Relaxed structures from a DFT study of Ir on Si's site at the 30° Shockley partial in Si (Fd-3m)

They can include metastable forms and reference structures, such as a clean host or a free molecule. Learned potentials proposed many of the starting structures, and made any amorphous part.

The defect in the dipole's cell (IrSi575, net moment 1 μB), relaxed in r2SCAN:
576
Lattice="20.5541 -18.8822 0.9265 19.5229 18.8822 -0.7957 0 0 15.3992" pbc="T T T"
Si 11.992 9.031 -0.317
Si 27.574 9.807 -0.256
Si 25.389 6.667 -0.168
Si 25.366 9.015 -0.18
Si 14.232 9.814 -0.201
Si 14.256 12.183 -0.18
Si 16.552 3.532 -0.081
Si 16.501 5.889 -0.148
Si 23.179 5.88 -0.118
Si 18.727 6.667 -0.119
Si 18.708 9.024 -0.136
Si 20.932 9.805 -0.131
Si 20.939 12.162 -0.103
Si 23.159 12.946 -0.129
Si 16.5 12.954 -0.115
Si 23.193 15.303 -0.065
Si 21.036 2.741 -0.033
Si 23.252 3.528 -0.049
Si 16.557 15.313 -0.042
Si 18.8 16.106 -0.017
Si 12.38 -0.413 0.141
Si 18.917 -0.397 0.085
Si 14.552 0.388 0.069
Si 21.122 0.387 0.067
Si 12.422 -2.781 0.266
Si 25.761 -2.742 0.256
Si 28.089 -6.657 0.405
Si 10.289 -6.04 0.435
Si 10.284 -3.731 0.436
Si 30.326 -3.435 0.448
Si 30.322 -5.829 0.506
Si 8.052 -6.74 0.56
Si 5.878 -2.777 0.672
Si 32.592 -2.696 0.827
Si 5.951 -0.395 0.849
Si 3.787 0.407 0.94
Si 39.549 -0.408 1.066
Si 37.358 0.398 1.117
Si 4.064 2.763 1.161
Si 6.333 3.529 1.242
Si 32.805 -0.344 1.282
Si 6.377 5.894 1.318
Si 33.18 3.61 1.375
Si 30.978 2.918 1.545
Si 33.145 5.946 1.464
Si 8.627 6.649 1.518
Si 28.721 6.679 1.62
Si 28.699 9.029 1.643
Si 10.876 9.844 1.58
Si 9.186 -0.627 1.717
Si 10.95 2.693 1.68
Si 13.136 5.88 1.681
Si 26.514 5.893 1.744
Si 15.357 9.032 1.738
Si 13.174 3.516 1.763
Si 26.614 3.549 1.827
Si 19.845 5.88 1.815
Si 15.367 6.669 1.76
Si 22.063 6.661 1.806
Si 22.04 9.014 1.791
Si 17.59 9.81 1.785
Si 24.256 9.795 1.754
Si 24.255 12.144 1.777
Si 17.606 12.17 1.813
Si 19.836 12.952 1.83
Si 24.484 0.392 1.948
Si 17.683 2.743 1.866
Si 24.393 2.745 1.879
Si 19.902 3.525 1.874
Si 19.886 15.31 1.901
Si 22.112 16.105 1.884
Si 15.597 -0.402 2.043
Si 22.277 -0.398 1.983
Si 28.826 -0.355 1.962
Si 11.246 0.366 2.037
Si 17.802 0.39 2.006
Si 17.964 -16.115 2.087
Si 20.19 -15.32 2.074
Si 20.241 -12.962 2.146
Si 20.18 -3.534 2.114
Si 15.725 -2.756 2.128
Si 22.398 -2.751 2.121
Si 15.83 -12.154 2.192
Si 22.471 -12.178 2.165
Si 15.825 -9.807 2.224
Si 22.488 -9.818 2.195
Si 18.04 -9.025 2.189
Si 24.721 -9.038 2.244
Si 18.017 -6.672 2.178
Si 24.711 -6.675 2.223
Si 13.57 -5.91 2.241
Si 20.234 -5.889 2.169
Si 13.527 -3.556 2.192
Si 26.908 -3.518 2.223
Si 11.389 -9.073 2.345
Si 26.943 -5.884 2.302
Si 9.17 -2.888 2.327
Si 29.131 -2.685 2.307
Si 30.867 0.683 2.266
Si 29.201 -9.85 2.403
Si 11.376 -6.734 2.369
Si 31.449 -6.654 2.464
Si 6.944 -5.963 2.501
Si 6.962 -3.623 2.546
Si 33.695 -5.893 2.66
Si 33.738 -3.524 2.734
Si 7.256 0.363 2.697
Si 36.01 -2.77 2.815
Si 2.715 -0.408 2.858
Si 0.525 0.398 2.91
Si 36.282 -0.416 3.035
Si 34.118 0.393 3.128
Si 7.478 2.705 3.15
Si 34.19 2.771 3.292
Si 32.011 6.672 3.406
Si 9.748 3.432 3.536
Ir 29.848 3.574 3.477
Si 9.754 5.825 3.477
Si 29.79 5.856 3.536
Si 11.993 9.032 3.533
Si 11.988 6.65 3.579
Si 14.23 9.819 3.65
Si 27.586 9.799 3.584
Si 14.319 2.735 3.729
Si 16.495 5.884 3.702
Si 23.186 5.88 3.728
Si 18.722 6.664 3.73
Si 25.398 6.667 3.678
Si 18.707 9.022 3.712
Si 25.371 9.017 3.667
Si 20.931 9.806 3.718
Si 14.25 12.19 3.672
Si 20.945 12.163 3.743
Si 23.168 12.948 3.717
Si 16.494 12.957 3.74
Si 21.034 2.74 3.806
Si 27.703 2.78 3.799
Si 16.546 3.526 3.77
Si 23.245 3.526 3.785
Si 16.545 15.316 3.816
Si 23.215 15.307 3.779
Si 18.786 16.107 3.839
Si 18.956 -0.398 3.922
Si 25.513 -0.403 3.924
Si 14.439 0.385 3.95
Si 21.161 0.387 3.904
Si 27.682 0.402 3.863
Si 21.275 -16.116 3.992
Si 16.878 -15.312 4.036
Si 23.518 -15.322 4.019
Si 19.055 -2.753 4.028
Si 12.226 -0.431 4.046
Si 16.916 -12.956 4.103
Si 23.576 -12.963 4.093
Si 19.137 -12.172 4.08
Si 19.146 -9.815 4.111
Si 21.37 -9.034 4.116
Si 21.35 -6.677 4.103
Si 16.899 -5.899 4.104
Si 23.576 -5.899 4.133
Si 16.847 -3.545 4.052
Si 23.524 -3.542 4.069
Si 12.415 -2.777 4.122
Si 25.745 -2.749 4.111
Si 25.819 -12.188 4.16
Si 12.496 -9.864 4.237
Si 25.844 -9.82 4.182
Si 14.704 -9.046 4.159
Si 14.688 -6.693 4.153
Si 28.084 -9.038 4.3
Si 28.092 -6.658 4.253
Si 10.245 -5.921 4.29
Si 10.226 -3.559 4.299
Si 30.342 -3.447 4.289
Si 8.048 -6.735 4.407
Si 30.329 -5.836 4.351
Si 5.919 -2.796 4.513
Si 6.132 -0.433 4.635
Si 32.619 -2.717 4.655
Si 3.924 0.39 4.743
Si 30.902 0.65 4.744
Si 32.965 -0.377 5.023
Si 39.489 -0.407 4.954
Si 37.295 0.398 5.017
Si 4.084 2.754 4.999
Si 6.347 3.518 5.075
Si 33.097 3.626 5.22
Si 6.386 5.887 5.159
Si 33.136 5.956 5.315
Si 30.872 2.898 5.405
Si 8.632 6.646 5.363
Si 10.875 9.845 5.43
Si 10.924 2.679 5.545
Si 13.128 5.869 5.534
Si 28.706 6.673 5.484
Si 28.694 9.024 5.491
Si 13.16 3.501 5.617
Si 26.499 5.89 5.604
Si 15.361 6.662 5.61
Si 15.355 9.026 5.584
Si 22.038 9.014 5.638
Si 17.59 9.805 5.634
Si 24.254 9.794 5.601
Si 24.25 12.142 5.63
Si 28.97 -0.358 5.706
Si 17.687 2.744 5.711
Si 24.329 2.739 5.731
Si 19.904 3.526 5.719
Si 26.523 3.541 5.676
Si 19.846 5.88 5.661
Si 22.063 6.661 5.651
Si 17.61 12.165 5.659
Si 19.841 12.951 5.676
Si 19.893 15.309 5.742
Si 22.122 16.106 5.723
Si 15.632 -0.403 5.847
Si 17.828 0.391 5.827
Si 24.437 0.387 5.845
Si 17.949 -16.115 5.946
Si 20.179 -15.318 5.93
Si 22.243 -0.405 5.863
Si 20.235 -12.961 5.999
Si 15.824 -12.155 6.042
Si 22.466 -12.174 6.017
Si 22.487 -9.815 6.046
Si 18.037 -9.027 6.04
Si 18.012 -6.675 6.032
Si 20.229 -5.893 6.022
Si 13.533 -3.561 6.039
Si 20.174 -3.539 5.967
Si 15.73 -2.758 5.969
Si 22.39 -2.757 5.975
Si 11.09 0.347 5.987
Si 15.821 -9.808 6.075
Si 24.721 -9.034 6.095
Si 24.715 -6.671 6.073
Si 13.574 -5.915 6.082
Si 26.949 -5.878 6.149
Si 26.918 -3.51 6.069
Si 29.154 -2.688 6.139
Si 11.386 -9.082 6.166
Si 11.378 -6.743 6.168
Si 29.202 -9.852 6.251
Si 31.445 -6.653 6.317
Si 9.144 -2.877 6.304
Si 6.938 -5.965 6.353
Si 6.944 -3.627 6.424
Si 33.689 -5.89 6.516
Si 33.727 -3.519 6.598
Si 7.092 0.392 6.65
Si 35.992 -2.762 6.675
Si 2.776 -0.406 6.654
Si 0.583 0.398 6.718
Si 36.146 -0.397 6.927
Si 9.142 -0.624 6.959
Si 33.936 0.425 7.037
Si 7.45 2.722 7.019
Si 34.13 2.787 7.142
Si 9.747 5.83 7.331
Si 32.026 6.714 7.266
Si 9.734 3.441 7.392
Si 29.832 3.555 7.416
Si 29.824 5.91 7.391
Si 11.985 6.65 7.429
Si 11.993 9.031 7.382
Si 27.572 9.806 7.424
Si 25.382 6.668 7.53
Si 25.363 9.016 7.517
Si 14.232 9.813 7.497
Si 14.257 12.182 7.516
Si 27.84 0.417 7.648
Si 14.333 2.736 7.576
Si 27.649 2.761 7.586
Si 16.552 3.532 7.617
Si 23.217 3.529 7.645
Si 16.5 5.889 7.55
Si 23.172 5.881 7.581
Si 18.726 6.667 7.58
Si 18.707 9.024 7.563
Si 20.931 9.805 7.567
Si 20.939 12.162 7.595
Si 23.159 12.946 7.568
Si 16.5 12.954 7.584
Si 23.193 15.303 7.633
Si 25.63 -0.398 7.743
Si 21.012 2.739 7.663
Si 16.558 15.313 7.656
Si 18.8 16.106 7.682
Si 21.288 -16.116 7.833
Si 12.38 -0.414 7.839
Si 18.913 -0.4 7.785
Si 14.552 0.388 7.768
Si 21.116 0.385 7.768
Si 16.843 -15.316 7.881
Si 23.529 -15.325 7.858
Si 23.582 -12.965 7.936
Si 19.129 -12.175 7.931
Si 16.84 -3.539 7.905
Si 23.531 -3.538 7.916
Si 19.048 -2.753 7.88
Si 16.906 -12.96 7.955
Si 25.824 -12.194 8.004
Si 19.144 -9.818 7.961
Si 25.846 -9.825 8.03
Si 14.706 -9.035 8.011
Si 21.368 -9.034 7.967
Si 14.681 -6.685 8.006
Si 21.354 -6.677 7.952
Si 16.892 -5.893 7.956
Si 23.58 -5.895 7.982
Si 12.422 -2.782 7.964
Si 25.756 -2.748 7.957
Si 12.492 -9.822 8.09
Si 28.084 -9.041 8.149
Si 28.088 -6.66 8.104
Si 10.289 -6.041 8.13
Si 10.284 -3.732 8.133
Si 30.328 -3.442 8.147
Si 8.051 -6.74 8.248
Si 30.323 -5.834 8.205
Si 5.878 -2.776 8.369
Si 32.598 -2.714 8.527
Si 5.952 -0.395 8.547
Si 3.787 0.407 8.638
Si 39.548 -0.408 8.763
Si 37.356 0.398 8.813
Si 4.067 2.762 8.857
Si 6.335 3.528 8.94
Si 32.818 -0.373 8.978
Si 6.378 5.893 9.017
Si 33.112 3.611 9.12
Si 33.133 5.949 9.171
Si 8.627 6.647 9.217
Si 28.697 6.723 9.31
Si 28.686 9.058 9.331
Si 10.876 9.842 9.279
Si 9.186 -0.628 9.415
Si 10.952 2.693 9.38
Si 30.909 2.871 9.363
Si 13.137 5.88 9.381
Si 26.504 5.897 9.444
Si 15.357 9.033 9.437
Si 13.176 3.516 9.463
Si 26.541 3.544 9.51
Si 19.842 5.881 9.515
Si 15.368 6.67 9.46
Si 22.06 6.663 9.506
Si 22.039 9.016 9.49
Si 17.59 9.809 9.485
Si 24.255 9.797 9.452
Si 24.255 12.146 9.475
Si 17.606 12.169 9.512
Si 19.837 12.952 9.529
Si 24.475 0.39 9.65
Si 17.678 2.744 9.568
Si 24.345 2.744 9.567
Si 19.894 3.526 9.577
Si 19.887 15.309 9.6
Si 22.113 16.104 9.582
Si 15.597 -0.401 9.743
Si 22.271 -0.402 9.684
Si 28.827 -0.38 9.652
Si 11.246 0.365 9.736
Si 17.802 0.391 9.707
Si 17.954 -16.115 9.778
Si 20.184 -15.32 9.767
Si 20.239 -12.963 9.844
Si 20.178 -3.536 9.814
Si 15.725 -2.755 9.828
Si 22.395 -2.754 9.821
Si 15.822 -12.157 9.897
Si 22.47 -12.18 9.863
Si 15.822 -9.809 9.925
Si 22.486 -9.82 9.894
Si 18.038 -9.027 9.889
Si 24.719 -9.041 9.943
Si 18.015 -6.674 9.878
Si 24.708 -6.679 9.923
Si 13.57 -5.907 9.94
Si 20.233 -5.891 9.869
Si 13.527 -3.554 9.891
Si 26.902 -3.527 9.923
Si 11.387 -9.065 10.044
Si 26.94 -5.891 10.002
Si 9.171 -2.888 10.025
Si 29.125 -2.705 10.004
Si 30.888 0.61 9.963
Si 29.201 -9.851 10.102
Si 11.375 -6.728 10.068
Si 31.45 -6.657 10.163
Si 6.944 -5.963 10.194
Si 6.962 -3.624 10.242
Si 33.699 -5.903 10.36
Si 33.744 -3.539 10.434
Si 7.256 0.362 10.396
Si 36.013 -2.773 10.515
Si 2.716 -0.408 10.556
Si 0.525 0.397 10.607
Si 36.289 -0.418 10.733
Si 34.125 0.384 10.824
Si 7.478 2.703 10.849
Si 34.204 2.765 10.989
Si 32.029 6.719 11.116
Si 9.748 3.432 11.236
Si 29.789 3.723 11.235
Si 9.754 5.824 11.177
Si 29.789 6.029 11.24
Si 11.993 9.032 11.234
Si 11.988 6.65 11.279
Si 27.58 9.814 11.284
Si 14.32 2.736 11.431
Si 27.655 2.77 11.43
Si 16.495 5.885 11.403
Si 23.183 5.882 11.428
Si 18.722 6.665 11.432
Si 25.394 6.673 11.378
Si 18.707 9.023 11.413
Si 25.368 9.023 11.367
Si 14.231 9.817 11.351
Si 20.932 9.806 11.419
Si 14.251 12.187 11.375
Si 20.946 12.163 11.444
Si 23.169 12.948 11.417
Si 16.495 12.955 11.44
Si 21.027 2.742 11.51
Si 16.546 3.527 11.473
Si 23.234 3.529 11.49
Si 16.547 15.314 11.516
Si 23.215 15.306 11.479
Si 18.788 16.105 11.539
Si 18.957 -0.396 11.623
Si 25.526 -0.398 11.621
Si 21.161 0.389 11.606
Si 27.698 0.403 11.55
Si 21.278 -16.117 11.682
Si 16.887 -15.313 11.732
Si 23.52 -15.323 11.713
Si 19.057 -2.75 11.729
Si 12.226 -0.429 11.746
Si 14.439 0.386 11.65
Si 16.92 -12.957 11.802
Si 23.577 -12.963 11.791
Si 19.139 -12.172 11.779
Si 19.146 -9.815 11.81
Si 21.37 -9.033 11.816
Si 21.351 -6.677 11.803
Si 16.903 -5.892 11.804
Si 23.576 -5.898 11.832
Si 16.849 -3.539 11.752
Si 23.526 -3.541 11.768
Si 12.416 -2.775 11.822
Si 25.745 -2.746 11.81
Si 25.819 -12.188 11.859
Si 12.509 -9.833 11.939
Si 25.844 -9.82 11.882
Si 14.714 -9.028 11.86
Si 14.693 -6.68 11.853
Si 28.084 -9.04 11.999
Si 28.092 -6.659 11.953
Si 10.245 -5.916 11.99
Si 10.225 -3.556 11.998
Si 30.344 -3.451 11.99
Si 8.045 -6.724 12.106
Si 30.331 -5.839 12.051
Si 5.92 -2.8 12.212
Si 6.131 -0.435 12.335
Si 32.629 -2.732 12.355
Si 3.924 0.388 12.443
Si 30.936 0.609 12.416
Si 32.988 -0.402 12.724
Si 39.492 -0.409 12.653
Si 37.3 0.396 12.716
Si 4.082 2.753 12.697
Si 6.346 3.518 12.774
Si 33.143 3.616 12.932
Si 6.386 5.887 12.858
Si 30.944 2.866 13.043
Si 33.145 5.952 13.014
Si 8.631 6.646 13.063
Si 10.874 9.845 13.131
Si 10.923 2.679 13.246
Si 13.127 5.869 13.235
Si 28.697 6.73 13.199
Si 28.688 9.062 13.202
Si 13.159 3.501 13.318
Si 26.504 5.899 13.3
Si 15.361 6.662 13.311
Si 15.355 9.026 13.286
Si 22.04 9.014 13.34
Si 17.59 9.805 13.334
Si 24.255 9.795 13.304
Si 24.25 12.143 13.331
Si 28.99 -0.355 13.402
Si 17.691 2.746 13.416
Si 24.351 2.747 13.422
Si 19.91 3.527 13.427
Si 26.549 3.547 13.357
Si 19.848 5.881 13.363
Si 22.065 6.661 13.354
Si 17.61 12.165 13.36
Si 19.841 12.951 13.377
Si 19.894 15.308 13.443
Si 22.123 16.105 13.423
Si 15.633 -0.4 13.548
Si 17.829 0.393 13.528
Si 24.446 0.393 13.542
Si 17.973 -16.118 13.633
Si 20.195 -15.318 13.623
Si 22.25 -0.401 13.561
Si 20.24 -12.961 13.696
Si 15.831 -12.153 13.741
Si 22.469 -12.173 13.716
Si 22.488 -9.814 13.745
Si 18.041 -9.024 13.74
Si 18.015 -6.672 13.732
Si 20.232 -5.89 13.722
Si 13.534 -3.556 13.74
Si 20.177 -3.536 13.666
Si 15.732 -2.754 13.67
Si 22.393 -2.754 13.674
Si 11.089 0.346 13.687
Si 15.825 -9.805 13.775
Si 24.722 -9.033 13.794
Si 24.716 -6.67 13.772
Si 13.577 -5.908 13.782
Si 26.95 -5.877 13.848
Si 26.919 -3.509 13.767
Si 29.155 -2.687 13.837
Si 11.389 -9.068 13.87
Si 11.38 -6.732 13.87
Si 29.202 -9.852 13.951
Si 31.444 -6.653 14.019
Si 9.144 -2.877 14.005
Si 6.939 -5.967 14.059
Si 6.944 -3.628 14.127
Si 33.689 -5.892 14.221
Si 33.728 -3.521 14.303
Si 7.09 0.391 14.35
Si 35.994 -2.764 14.375
Si 2.777 -0.407 14.355
Si 0.583 0.397 14.419
Si 36.155 -0.401 14.63
Si 9.141 -0.624 14.66
Si 33.948 0.422 14.737
Si 7.447 2.722 14.719
Si 34.203 2.779 14.818
Si 29.859 3.562 15.026
Si 9.746 5.83 15.031
Si 32.036 6.716 14.961
Si 9.732 3.441 15.092
Si 29.834 5.914 15.071
Si 11.984 6.65 15.13
Si 27.855 0.426 15.343
Si 14.332 2.736 15.276
Si 27.68 2.771 15.271
Si 25.642 -0.391 15.439
Si 21.29 -16.116 15.534
Si 16.893 -15.315 15.573
Si 23.53 -15.325 15.558
Si 23.582 -12.965 15.636
Si 19.137 -12.172 15.63
Si 16.842 -3.537 15.604
Si 23.535 -3.533 15.616
Si 19.05 -2.75 15.58
Si 16.917 -12.958 15.651
Si 25.825 -12.194 15.704
Si 19.148 -9.815 15.66
Si 25.846 -9.824 15.729
Si 14.709 -9.032 15.71
Si 21.372 -9.031 15.667
Si 14.684 -6.683 15.705
Si 21.357 -6.673 15.652
Si 16.894 -5.891 15.655
Si 23.583 -5.891 15.681
Si 12.497 -9.821 15.789
Si 28.084 -9.039 15.848
